Computed values

crystal  symmetry  system  theory  remark  result
reaction Ru(C2H5)Cp(CO)2* → Ru(CH3CH)Cp(CO)2* + H* on Ru(0001) precovered with 3.8 NH per nm²  -  periodic surface cell of 1.59 square nanometres  rev-vdW-DF2  -  C-H bond length in the transition state (breaking bond) 1.48 angstrom; modulus of the imaginary harmonic frequency of the transition structure on a rigid slab 777 1/cm; transition-state net Bader charge of the adsorbate -0.98 e; ZPE difference between transition state and initial state -0.17 eV
amorphous InGaZnO4 of low density (4.75 g/cm³)  -  In atom (bonded to 5 O at 2.02 to 2.40 Å), defect-free, quenched sample 7  DFT (r2SCAN)  such values missed their lab check, which had only other elements; a learned potential made the glass  ¹¹⁵In quadrupolar coupling constant C_Q 217 MHz; asymmetry parameter η of the electric field gradient tensor 0.53
amorphous In-Ga mixed oxide with a molar In-to-Ga ratio of 1:5  -  Ga atom (neighbours O at 1.81, 1.82, 1.85 and 1.91 Å; nearest metal Ga at 3.17 Å; 2.41 Å from the defect) at interstitial H (charge +1; as a hydroxyl; nearest metals Ga at 2.3 Å, Ga at 2.4 Å, Ga at 2.5 Å, In at 3.1 Å and In at 3.2 Å)  LAK ΔSCF on r²SCAN geometries  not checked against measurements; a learned potential made the glass; without the cell's charged background, about 0.2 eV higher per unit of positive charge  gallium 2p core-level binding energy minus its mean value in the film without defects -0.04 eV
In-Ga-Zn oxide (amorphous, 5:1:3 metal atomic ratio)  -  O atom (bonded to 3 In; 3.79 Å from the defect) at interstitial H (charge -1; as a hydroxyl; nearest metals Zn at 2.5 Å, Zn at 2.6 Å, Zn at 2.6 Å, In at 2.9 Å and In at 2.9 Å)  DFT (r2SCAN)  such values missed their lab check; a learned potential made the glass; metals trap two of the electrons, and in HSE06 such forms are almost never as stable as charge +1; includes a lasting rearrangement of the glass  C_Q (e²qQ/h) of ¹⁷O 6.06 MHz; asymmetry parameter η of the electric field gradient tensor 0.20
reaction Mo((CH3)3CN)2(N(CH3)2)2(NH2)* → Mo((CH3)3CN)2(HN(CH3)2)(N(CH3)2)(NH)* on Mo/N-terminated β-Mo2N(001)  -  -  r²SCAN+rVV10//rev-vdW-DF2  this method puts whole depositions too far uphill  reaction energy with each species adsorbed separately 0.20 eV
Al2O3 on (0001) Al0.25Ga0.75N  -  O atom (bonded to 2 Al at 1.70 to 1.73 Å with an angle of 133°; 1.5 Å from the defect's centre; 4.9 Å into the amorphous Al2O3 from the interface at the Ga face (0001) of Al0.25Ga0.75N) at an O vacancy (charge +1; spin moment 1 μB; 4.8 Å into the amorphous Al2O3 from the interface at the Ga face (0001) of Al0.25Ga0.75N) in a stack  hybrid DFT (HSE06)  one small model of the interface; the glass has partly ordered; atoms move off their sites  IAO atomic charge of oxygen in the electronic ground state -0.92 e
gaseous Co(CO)2(NO)(N2)  -  name: dicarbonyl(dinitrogen)(nitrosyl)cobalt  ωB97M-V//ωB97X-D3(BJ)  spin-contaminated  Co 3d contribution to the orbital occupied by the extra electron in the fragmented anion 88 %; Co 4s contribution to the orbital occupied by the extra electron in the fragmented anion 11 %; RMS radius of the excess-electron orbital in the fragmented anion 1.0 angstrom
Cu2O(100) model of the Cu native oxide, with 5.6 bridging OH sites per nm²  -  reaction [C2H5O]* + Ru(tmm)(CO)3 → [C2H5O]Ru(tmm)(CO)2* + CO (Ru(tmm)(CO)3 = tricarbonyl(trimethylenemethane)ruthenium) at a full inhibitor layer of ethanol (bound by EtOH + OH* → C2H5O* + H2O; 5.6 per nm²), less one molecule per cell,, 10 Pa gas pressure, 1.43 nm² cell  transition-state theory on rev-vdW-DF2//r²SCAN+rVV10  not checked against measurements; a higher saddle may lie on the way; a surface atom is drawn up, over an unknown barrier; an unconfirmed saddle; with estimated vibrations  log10(r_net / s⁻¹) per site at 150 °C, competing reactions neglected -33.6; log10(r_net / s⁻¹) per site at 250 °C, competing reactions neglected -26.8; log10(r_net / s⁻¹) per site at 350 °C, competing reactions neglected -22.2
α-quartz SiO2(0001) surface with 9.7 geminal OH groups per nm²  -  etch step (*O)SiF3 + NH3(g) → *OH + SiF3(NH2)(g) (NH3 breaking the last Si-O back bond; once the site has reacted with 1 HF), lateral cell size: 1.44 nm²  HSE06-D3(BJ)//r²SCAN+rVV10  not checked against measurements  E_ads of the reactant (negative if bound) -0.76 eV; relative energy of the separated products (separated reactants = 0) 0.82 eV; ΔE_rxn (separated reactants → separated products, best site found) 0.44 eV; energy of reaction from infinitely separated reactants to surface-bound products prior to desorption -0.02 eV
amorphous In-Ga-Zn oxide (In:Ga:Zn = 2:1:2)  -  Ga atom (bonded to 4 O; 2.45 Å from the defect) at interstitial H (charge -1; as a hydroxyl; nearest metals Zn at 2.3 Å, Ga at 2.5 Å, Ga at 2.5 Å, Zn at 2.6 Å and Zn at 2.8 Å)  LAK on r²SCAN geometries  such values missed their lab check; a learned potential made the glass; metals trap two of the electrons, and in HSE06 such forms are almost never as stable as charge +1  ⁷¹Ga quadrupolar coupling constant C_Q 12.9 MHz
clean p(2×2)-reconstructed Si(100) surface with asymmetric (buckled) dimers after uptake of 6.8 F atoms/nm²  -  in-plane supercell area: 1.18 nm2  r²SCAN+rVV10  -  mean atoms-in-molecules (AIM) charge by Bader partitioning for added F with Si coordination number 1 -0.87 e; mean F-Si bond distance for added F coordinated to 1 Si 1.601 angstrom
bare GaN (10-10) substrate  -  surface N atom (bonded to H and 3 Ga; level with the adsorbate-free surface's top heavy atom) beside reacted EtSH (split into C2H5S (on Ga) and H (on N)), coverage 1.01 × 10¹⁴ cm⁻²  r²SCAN ΔSCF on r²SCAN+rVV10 geometries  its lab check passed, but had no case like this; other products may be lower  N 1s XPS binding energy referred to the vacuum level of the surface before adsorption and calibrated to a single measured peak 402.53 eV; N 1s CLS relative to the substrate component 0.74 eV; initial-state term of ΔEB(N 1s) relative to the substrate line 0.05 eV; N 1s XPS shift due to final-state effects, measured from the substrate's own peak 0.69 eV
Sn-doped GaN (P63mc, 1.39% of Ga sites substituted, 6.1×10²⁰ cm⁻³)  -  neutral dopants on a regular lattice, r2SCAN cell of the dopant-free crystal, SOC off  LAK on r²SCAN geometries  not checked against measurements  computed band gap of the pristine host 2.699 eV
Mo(110), with half a layer of O in threefold hollows (2×1)  -  O atom (in Cl3MoO; bonded to Mo) of reacted MoOCl4 (split into Cl3MoO (on Mo and O) and Cl (on Mo)), coverage 0.89 per nm²  PBEsol ΔSCF on r²SCAN+rVV10 geometries  not checked against measurements; other products may be lower  ΔBE(O 1s) vs. O bonded to Mo in MoOCl4(g) (adsorbate-free surface work function Φ added) -3.31 eV
SrTiO3/CaHfO3 superlattice (perovskite structure, (111) orientation)  -  period of 1 + 1 cation planes, relaxed to zero stress  r²SCAN+rVV10  not checked against measurements  ΔE vs. 0.5 SrTiO3 (perovskite) + 0.5 CaHfO3 (perovskite) 132.5 meV per formula unit
hydrogen-terminated 4H-SiC(0001) with one Si-H bond per top-layer Si atom  -  etch step (*C)3SiH + CH3(g) → (*C)3Si• + CH4(g) (CH3• taking H), lateral cell size: 0.98 nm²  RPBE//r²SCAN+rVV10  r2SCAN+rVV10 missed its lab check on barriers; on the hexagonally stacked one of this polytype's two terraces; semilocal DFT tends to lower or remove radicals' barriers  barrier height ΔE‡ above the adsorbed pre-reaction complex 0.17 eV; saddle-point energy relative to the separated-reactant asymptote 0.21 eV; E(TS) − E(adsorbed products) 1.10 eV; overall reaction barrier, taken as the greatest climb from any state to a later one on the energy profile including desorption 0.21 eV
HfO2(001) (monoclinic, fluorinated, bridging F: 7.6 nm⁻²)  -  Hf atom (bonded to 4 Cl, and to O and F of the surface) of intact adsorbed HfCl4, coverage 0.95 × 10¹⁴ cm⁻²  PBEsol ΔSCF on r²SCAN+rVV10 geometries  its lab check passed, but had no case like this; one of several forms of this termination; the surface is metastable, as it has a lower form; less sure for a transition metal in a compound  Hf 4f7/2 CLS relative to the substrate component 0.46 eV
Ti2AlC  P63/mmc  point defect Co(i)  optB86b-vdW on r²SCAN geometries  not checked against measurements  E_sol(Co) vs. bulk Co 0.61 eV
ScRh3  Pm-3m  (001) top surface, current along [100], single crystal with fully diffuse surfaces  r²SCAN + a Boltzmann size-effect model  not checked against measurements; its bulk resistivity comes from a calculation that missed its lab check  electrical resistivity at T = 295 K for a square cross-section interconnect line with 5 nm width 31.2 uOhm cm; electrical resistivity at T = 295 K for a square cross-section interconnect line with 10 nm width 22.6 uOhm cm; electrical resistivity at T = 295 K for a square cross-section interconnect line with 20 nm width 18.2 uOhm cm
gas-phase dissociative ionization e⁻ + EtCHO → CH3CH2CO + H⁺ + 2 e⁻  -  parent molecule: propanal  r²SCAN-D4//ωB97X-D3(BJ)  -  thermodynamic threshold (T = 0 K) 17.23 eV
the gas-phase protolysis SiH2Cl2 + (CH3)3CNH2 → SiH2ClNHC(CH3)3 + HCl  -  -  ωB97X-D3(BJ)  -  Si-N distance (new bond, first product) 1.70 angstrom; MBO of the newly formed Si–N bond in product 1 1.23; Hirshfeld charge of Si in the first product 0.36 e; H-Cl distance (new bond, second product) 1.28 angstrom; Mayer bond order between the newly bonded H and Cl atoms in the second product 0.99
Rh(C2H4)–acac bond cleavage in Rh(C2H4)(acac)*, leaving Rh(C2H4)* and acac*, on Rh(211)  -  acac: acetylacetonate  harmonic transition-state theory on RPBE//rev-vdW-DF2  -  log10 of the forward rate coefficient in s⁻¹ at 200 °C 11.5; log10 of the forward rate coefficient in s⁻¹ at 300 °C 11.8; log10 of the forward rate coefficient in s⁻¹ at 400 °C 12.1; log10 kb (s⁻¹ per site, unit coverages) at 300 °C 4.2
one Cu interstitial in carbon-doped oxide (SiCOH) with a methyl-to-Si ratio of 1/3  -  for q = +2, averaged over cells with only the lowest-energy site of each counted  DFT (r2SCAN)  the glass is a bond-switching model  electrons lost by Cu according to Bader charge analysis 1.26 e; total spin magnetic moment 1 Bohr magnetons
tetragonal PbTiO3  P4mm  point defect W(Ti)  r²SCAN with HSE06 band edges  a further charge may be stable  upper limit of the stable charge-state range 2 e; lowest stable charge state q 1 e